the reaction Ru(cymene)(tmm)* → Ru(cyclo[C(C(CH3)2)CHCHC(CH3)CHCH])(tmm)* + H* on Ru(0001) precovered with 5.0 H per nm², 1.59 nm² cell, cymene: p-cymene, tmm: trimethylenemethane | RPBE//rev-vdW-DF2 (remark: the search may have missed a lower arrangement of the layer; the reactant is unbound in this method, so this means little) | barrier height from the adsorbed reactant to the transition state: 0.35 eV